Computed values

compound	symmetry	theory	remark	formation energy per atom [eV atom⁻¹]
tetragonal Al$_{2}$CuLiSe$_{4}$	No. 121	HSE06 hybrid DFT	-	-1.01
Nb6MoRu	I4/mmm	vdW-DF3-opt1	doubtful: it includes the strain energy of another functional's geometry	-0.15
orthorhombic PtLu$_{2}$	No. 62	PET-OMat-S (machine-learned potential)	-	-1.00
triclinic Ga$_{2}$InSc$_{6}$Al$_{3}$N$_{12}$	No. 2	PET-OMat-S (machine-learned potential)	-	-1.20